{"formula": "PtCu4", "sg": "R-3m", "xc": "GGA-PBEsol", "mean density of states in a window of roughly ±0.2 eV centred on E_F [states/eV per atom]": 0.335}
{"formula": "L12 CuPt3", "sg": "Pm-3m", "xc": "GGA-PBE", "mean density of states in a window of roughly ±0.2 eV centred on E_F [states/eV per atom]": 0.857, "Voigt–Reuss–Hill shear modulus [GPa]": 75.85, "E_VRH [GPa]": 204.4, "elastic modulus C11 [GPa]": 294.2, "elastic modulus C12 [GPa]": 188.6, "elastic modulus C44 [GPa]": 96.68}
{"formula": "W2NbCN2", "sg": "Pm, monoclinic", "xc": "GGA-PBE", "mean density of states in a window of roughly ±0.2 eV centred on E_F [states/eV per atom]": 0.356}
{"formula": "TaNb2VC3", "sg": "R3m", "xc": "GGA-PBE", "mean density of states in a window of roughly ±0.2 eV centred on E_F [states/eV per atom]": 0.470}
{"formula": "CuO", "sg": "P4_2/mmc, tetragonal", "case": "-0.75% uniaxial deformation along [001]", "xc": "GGA-PBE", "mean density of states in a window of roughly ±0.2 eV centred on E_F [states/eV per atom]": 0.557, "average Fermi velocity [10⁵ m/s]": 2.962, "energy difference ΔE with respect to the unstrained lattice [meV per atom]": 0.680, "uniaxial stress (+ tensile, − compressive) [GPa]": -1.721}
{"formula": "InBPAs", "sg": "Pm, monoclinic", "xc": "PW91", "remark": "doubtful", "mean density of states in a window of roughly ±0.2 eV centred on E_F [states/eV per atom]": 0.037}
{"formula": "Cs2TlNiF6", "sg": "Fm-3m, cubic", "case": "P = 5 GPa", "xc": "LDA", "mean density of states in a window of roughly ±0.2 eV centred on E_F [states/eV per atom]": 0.183, "spin polarization near E_F [%]": 99.96, "max. atomic spin moment m_s [Bohr magnetons]": 0.938}
{"formula": "NbW7", "sg": "Cmmm, orthorhombic", "xc": "optB88-vdW", "mean density of states in a window of roughly ±0.2 eV centred on E_F [states/eV per atom]": 0.429}
{"formula": "Ir2Ni", "sg": "P-3m1, trigonal", "xc": "LDA", "mean density of states in a window of roughly ±0.2 eV centred on E_F [states/eV per atom]": 1.276, "average Fermi velocity [10⁵ m/s]": 3.991}
{"formula": "Ti4HfCN4", "sg": "R3m, rhombohedral", "case": "-2.25% (0001) biaxial strain, out-of-plane dimension fixed", "xc": "AM05", "mean density of states in a window of roughly ±0.2 eV centred on E_F [states/eV per atom]": 0.330}
{"formula": "Ta2N", "sg": "I4_1/amd, tetragonal", "xc": "GGA-PBEsol", "mean density of states in a window of roughly ±0.2 eV centred on E_F [states/eV per atom]": 0.392}
{"formula": "Ti3MoSi3Ge", "sg": "Pm, monoclinic", "case": "uniaxial ε_[100] = -3%, ε_⊥ = 0", "xc": "r2SCAN+rVV10", "mean density of states in a window of roughly ±0.2 eV centred on E_F [states/eV per atom]": 0.509}